DFT results

MACE-MPA-0 (machine-learned potential) predicts that the Mg-Al-Ga compound MgAl2Ga [I-4m2] has a formation enthalpy of -0.02 eV/atom.

PBEsol predicts that Ge3Si3N8 [R3] (-0.75% biaxial strain in the (0001) plane) (remark: without LO-TO splitting) has a top zone-centre optical mode of 915 cm^-1.

BEEF-vdW gives FeOI [P2/c] a mean atomic volume of 22.3 A^3/atom.

PBEsol predicts that W2Si3Ge [Amm2] has a mean atomic volume of 14.0 A^3/atom.

r²SCAN predicts that Pd2As (palladium arsenide) [Cmc21] has an average DOS within approximately ±0.4 eV of the Fermi level of 0.361 states/eV per atom.

AM05 predicts that YNi2Ga [P63/mmc] has an average DOS within approximately ±0.2 eV of the Fermi level of 0.568 states/eV per atom.

SOGGA predicts that TiCo2Ge (titanium cobalt germanide) [Pm-3m] has an average DOS within approximately ±0.4 eV of the Fermi level of 0.900 states/eV per atom, a spin polarisation of the electronic states near the Fermi level of -6.89 % and a max. atomic spin moment m_s of 0.874 μB.

SevenNet-0 (machine-learned potential) predicts that Ba2Cu2Cd2S5 [C2/m] has a mean atomic volume of 23.7 A^3/atom.

rSCAN gives Mg5AgIn [P4/mmm] a mean atomic volume of 21.9 A^3/atom.

SevenNet-0 (machine-learned potential) predicts that Ba4Si3O10 [I4/mmm] has a wavenumber of the lowest-lying optical phonon at the Brillouin zone centre (negative if imaginary) of -354.5 cm^-1.

PBEsol predicts that NaNi2AlSe4 [I-42m] has a formation enthalpy of -0.48 eV/atom.

LDA predicts that the W-Co-Ni-Al compound WCo2Ni2Al5 [R3m] has an average DOS within approximately ±0.2 eV of the Fermi level of 0.660 states/eV per atom.

HSE06 predicts that Cd6MgZnS6Se2 [Fmm2] (+3.6% biaxial strain in the (010) plane, other dimensions held) has a computed E_g of 1.82 eV.

As measured, unstrained PtCu3 (disordered fcc (A1), Fm-3m) has a band gap of 0 eV (metallic, no gap). optB88-vdW gives the Pt-Cu compound PtCu3 [Pmm2] (ε = -3% along [010], all other strain components zero) a computed E_g of 0.00 eV.

PBEsol gives the Fe-Co-Pt-Ni compound Fe3CoPt2Ni2 [Pmmm] (uniaxial strain ∥ [100]: -1.5%) an average DOS within approximately ±0.2 eV of the Fermi level of 0.785 states/eV per atom, a spin polarisation of the electronic states near the Fermi level of -41.50 %, a max. atomic spin moment m_s of 2.788 μB, a ΔE vs. the undeformed cell of 1.694 meV per atom and a stress along the uniaxial loading direction (positive for tension) of -2.783 GPa.

HSE06 predicts that SrPdH6 (strontium palladium hydride) [R-3m] (keeping the SrNiH6 lattice) has a computed E_g of 2.48 eV.

HSE06+D3 predicts that C2H6Hg [P21/c] has a mean atomic volume of 11.2 A^3/atom.

r2SCAN+D3(BJ) gives Sn2S3Se [Pm] a volumetric mass density of 4.792 g/cm3 and an average nearest-neighbor distance ⟨d_NN⟩ of 2.593 angstrom.

rigid-ion Morse (force field) gives SrCaTiO4 (strontium calcium titanium oxide) [Cmcm] a wavenumber of the lowest-lying optical phonon at the Brillouin zone centre (negative if imaginary) of -65.90 cm^-1.

HSE06+D3(BJ) predicts that HfTaSnS6 (hafnium tantalum tin sulfide) [Cm] (keeping the HfVSnS6 lattice) has an average DOS within approximately ±0.2 eV of the Fermi level of 0.146 states/eV per atom.

PBEsol+SOC gives plutonium dodecaboride (PuB12) [Fm-3m] a magnetization M of 0.28 μB/atom.

PBEsol predicts that Pd4AuIn [C2/m] (+1.6% biaxial strain in the (001) plane) has an average DOS within approximately ±0.2 eV of the Fermi level of 0.510 states/eV per atom, a ΔE vs. the undeformed cell of 4.477 meV per atom and a half-trace of the in-plane stress tensor (compression negative) of 2.887 GPa.

SevenNet-l3i5 (machine-learned potential) gives BaSrIrO4 [I4mm] a relative energy vs. Cmcm ordering of -6.412 meV per atom.

optB86b-vdW gives Zr5Cd2C3 (zirconium cadmium carbide) [R-3m] an average DOS within approximately ±0.2 eV of the Fermi level of 0.506 states/eV per atom.